| Compound | Space group | System | Method | Result |
|---|---|---|---|---|
| Sr2N | R-3m | - | DFT (PBE) | density of states N(E) averaged over approximately E_F ± 0.2 eV 0.326 states/eV per atom; average band velocity magnitude at E_F 4.593 10⁵ m/s |
| NbCrN₂ | P4/mmm, tetragonal | keeping the NbVN₂ lattice | DFT (PBEsol) | density of states N(E) averaged over approximately E_F ± 0.2 eV 0.445 states/eV per atom; average band velocity magnitude at E_F 6.035 10⁵ m/s; spin polarization around the Fermi energy 1.49 %; maximum spin magnetic moment on a single atom 2.347 μB |
| Sr2GaPN4 | P4mm | - | DFT (PBE) | density of states N(E) averaged over approximately E_F ± 0.2 eV 0.255 states/eV per atom |
| C15 NaPt₂ | - | - | WC | density of states N(E) averaged over approximately E_F ± 0.2 eV 0.405 states/eV per atom |
| Ti4Si3Ge | P2/m | at 5 GPa | DFT-LDA | density of states N(E) averaged over approximately E_F ± 0.2 eV 0.552 states/eV per atom |
| BiTiO₃ | Pm-3m, cubic | at 4 GPa | WC | density of states N(E) averaged over approximately E_F ± 0.2 eV 0.437 states/eV per atom |
| MnFeAlAs | P21 | - | DFT-LDA | density of states N(E) averaged over approximately E_F ± 0.2 eV 0.829 states/eV per atom; spin polarization around the Fermi energy -31.43 %; maximum spin magnetic moment on a single atom 1.821 μB |
| Ti₂NbN₃ | Immm, orthorhombic | - | LAK | density of states N(E) averaged over approximately E_F ± 0.2 eV 0.390 states/eV per atom |